First-principles data

## YMg3 (space group Pm-3m)
r2SCAN results
calculated density: 2.64 g/cm^3
cohesive energy Ec: 2.38 eV per atom
total DOS at the Fermi energy: 0.82 per eV per atom

## LuBiF6 (space group Pmn21)
r2SCAN results
calculated density: 7.99 g/cm^3
decomposition energy ΔEd (compound minus competing phases): 2 meV atom⁻¹
cohesive energy Ec: 4.99 eV per atom